Simulation summary

Ni8AuInSn2 intermetallic in P3m1 by DFT-LDA => DOS within ~0.4 eV of EF 0.861 states/eV per atom
lutetium sulfide Lu3S4 in I-43d by DFT (PBEsol) => DOS within ~0.4 eV of EF 0.527 states/eV per atom
vanadium tin oxide V3SnO8 in P2 by revTPSS => DOS within ~0.4 eV of EF 0.365 states/eV per atom, degree of spin polarisation around EF 97.53 %, max. atomic spin moment ms 1.135 μ_B
Nb2WAl12 intermetallic in Cm by DFT (PBEsol) => DOS within ~0.4 eV of EF 0.443 states/eV per atom
SrCa3Pt2Pd intermetallic in R-3m, R-3m ordered phase, 50% dissimilar pairs by r2SCAN meta-GGA => DOS within ~0.4 eV of EF 0.308 states/eV per atom, energy relative to the R3m ordering with 50% unlike pairs 0.314 meV/atom
Cu2GeS3 in Cm, ordered variant in Cm by MS0 => DOS within ~0.4 eV of EF 0.326 states/eV per atom
HfTaNb2S8 in C2/m, +3% biaxial strain in the (100) plane, other dimensions held by rVV10 => DOS within ~0.4 eV of EF 0.458 states/eV per atom, total energy per atom referenced to zero strain 20.04 meV/atom, average in-plane stress (σxx + σyy)/2 (tensile > 0) 4.783 GPa
TiCo6Ge6 in P6/mmm, -2.25% uniaxial strain along [0001] by vdW-DF => DOS within ~0.4 eV of EF 0.873 states/eV per atom, total energy per atom referenced to zero strain 5.206 meV/atom, uniaxial stress (tension positive) -5.782 GPa